GGA-PBEsol predicts that BaLa5S8 (I-4, #82) has a D(E) averaged from about 0.4 eV below to about 0.4 eV above EF of 0.586 states/eV per atom.

optB86b-vdW predicts that a neutral Sb interstitial in Hf3Ti7Ga3Sb3 (P-62m) (32-atom cell) has a D(E) averaged from about 0.4 eV below to about 0.4 eV above EF of 0.721 states/eV per atom.

HSE06 hybrid DFT gives a Se atom occupying an O lattice site in MgSc2ZrO (P2/m, #10) (1/6 substitution) a D(E) averaged from about 0.4 eV below to about 0.4 eV above EF of 0.513 states/eV per atom.

HSE06 hybrid DFT predicts that an Al atom occupying a Ni lattice site in Nb2PtNi (P4/mmm, #123) (1/8 substitution) has a D(E) averaged from about 0.4 eV below to about 0.4 eV above EF of 0.487 states/eV per atom.